| compound | space group | theory | enthalpy of mixing ΔH_mix from the Cm end members Cd5S2Se3 and Hg5S2Se3 [meV per atom] |
|---|---|---|---|
| CdHg4S2Se3 | Cm | r²SCAN | -3.237 |